Calculated properties

* triclinic ordered Sb₂Se₀.₇₅S₂.₂₅ [#2], Sb 3d5/2 core level: HSE06 binding energy from the valence band top 525.81 eV
* rhombohedral diarsenic tritelluride, Te 3d5/2 core level: HSE06 binding energy from the valence band top 569.29 eV
* high-pressure clinoenstatite (MgSiO3) [C2/c], Si 2p3/2 core level: HSE06 binding energy from the valence band top 99.05 eV
* sphalerite zinc monoselenide, Se 3d core level, reference: 2H-NbSe2, in space group 194: r²SCAN binding energy from the valence band top 53.45 eV, binding energy shift 0.35 eV, initial state part of the shift -0.43 eV, screening part of the shift 0.78 eV
* hexagonal BaAl₂O₄ (barium aluminum oxide) [#182], Al 2p core level, reference: aluminium, in space group 225: r²SCAN binding energy from the valence band top 71.08 eV, binding energy shift -1.62 eV, initial state part of the shift -4.29 eV, screening part of the shift 2.67 eV
* monoclinic Cu₂SiS₃, Cu 2p3/2 core level: HSE06 binding energy from the valence band top 929.68 eV
* Zn3V2O8 [Cmce], O 1s core level: HSE06 binding energy from the valence band top 526.83 eV
* tetragonal VTa₂O₆ [#136], Ta 4f7/2 core level: r2SCAN+U binding energy from the valence band top 25.92 eV
* Ruddlesden-Popper distrontium titanate, Ti 2p3/2 core level: HSE06 binding energy from the valence band top 455.27 eV
* monoclinic GdNbO₄ (gadolinium orthoniobate) [#15], O 1s core level, reference: IrO2, in space group 136: r²SCAN binding energy from the valence band top 527.74 eV, binding energy shift -2.26 eV, initial state part of the shift -3.58 eV, screening part of the shift 1.32 eV
* orthorhombic Ca₂RuO₄ (dicalcium ruthenate) [#61], O 1s core level: HSE06 binding energy from the valence band top 527.70 eV
* trigonal ZnMg₂O₃ [#164], Zn 2p3/2 core level: HSE06 binding energy from the valence band top 1016.43 eV
* rhombohedral ScSb₃Te₆ [#166], Te 3d5/2 core level: HSE06 binding energy from the valence band top 569.05 eV
* layered lithium niobite, Nb 3d5/2 core level: HSE06 binding energy from the valence band top 203.48 eV
* Li2O [Fm-3m], Li 1s core level, reference: lithium, in space group 229: r²SCAN binding energy from the valence band top 52.60 eV, binding energy shift -2.10 eV, initial state part of the shift -4.45 eV, screening part of the shift 2.36 eV
* byströmite (magnesium antimonate), O 1s core level: HSE06 binding energy from the valence band top 527.24 eV
* hexagonal gadolinium indate, O 1s core level: HSE06 binding energy from the valence band top 526.33 eV
* orthorhombic NbTmSr₂O₆ [#44], Sr 3d5/2 core level: HSE06 binding energy from the valence band top 130.75 eV
* orthorhombic Y₇LaO₁₂ [#24], O 1s core level, reference: IrO2, in space group 136: r²SCAN binding energy from the valence band top 527.54 eV, binding energy shift -2.46 eV, initial state part of the shift -4.08 eV, screening part of the shift 1.63 eV
* monoclinic Na₂Si₃O₇·H₂O [#14], Na 1s core level, reference: sodium, in space group 229: r²SCAN binding energy from the valence band top 1069.68 eV, binding energy shift -2.12 eV, initial state part of the shift -5.14 eV, screening part of the shift 3.02 eV
* fergusonite lutetium orthotantalate [#15], O 1s core level, reference: IrO2, in space group 136: r²SCAN binding energy from the valence band top 528.02 eV, binding energy shift -1.98 eV, initial state part of the shift -3.59 eV, screening part of the shift 1.61 eV
* cubic ordered Hg₀.₂₅Cd₀.₇₅Te [#215], Cd 3d core level, reference: cadmium, in space group 194: r²SCAN binding energy from the valence band top 404.67 eV, binding energy shift -0.53 eV, initial state part of the shift -1.27 eV, screening part of the shift 0.74 eV
* monoclinic SrAl₄O₇ (strontium dialuminate) [#15], O 1s core level, reference: IrO2, in space group 136: r²SCAN binding energy from the valence band top 529.18 eV, binding energy shift -0.82 eV, initial state part of the shift -3.66 eV, screening part of the shift 2.84 eV
* tetragonal Sn₂TiO₄ [#135], Sn 3d5/2 core level: HSE06 binding energy from the valence band top 482.54 eV
* rhombohedral HfBa₄O₆ [#167], O 1s core level, reference: IrO2, in space group 136: r²SCAN binding energy from the valence band top 527.45 eV, binding energy shift -2.55 eV, initial state part of the shift -3.90 eV, screening part of the shift 1.34 eV
* fresnoite (TiBa₂Si₂O₈), Si 2p core level, reference: silicon, in space group 227: r²SCAN binding energy from the valence band top 98.99 eV, binding energy shift 0.20 eV, initial state part of the shift -1.93 eV, screening part of the shift 2.14 eV
* sodalite-type C4A3, Ca 2p3/2 core level: HSE06 binding energy from the valence band top 342.84 eV
* zinc-blende GaSb [F-43m], Sb 3d5/2 core level: HSE06 binding energy from the valence band top 525.01 eV
* InAl3As4 [P-43m], Al 2p3/2 core level: HSE06 binding energy from the valence band top 72.77 eV
* trigonal PtSeS [#156], S 2p3/2 core level: HSE06 binding energy from the valence band top 161.55 eV
* rhombohedral Sr₇HfB₆O₁₈ [#148], O 1s core level: HSE06 binding energy from the valence band top 527.27 eV
* cubic Y₂Ru₂O₇ (yttrium ruthenate) [#227], Y 3d5/2 core level: HSE06 binding energy from the valence band top 154.72 eV